DFT results

Task: estimate the mBEEF result for Au2ScLuO6 (space group No. 10) (+3% (100) biaxial strain).
Answer: E_strained − E_unstrained 22.19 meV per atom and average in-plane stress (σ_xx + σ_yy)/2 (tensile > 0) 8.927 GPa

Q: What does AM05 give for BaCa4Cd (space group P4/mmm) (+3% biaxial strain in the (001) plane) (remark: doubtful)?
A: The E_strained − E_unstrained is 3.914 meV per atom.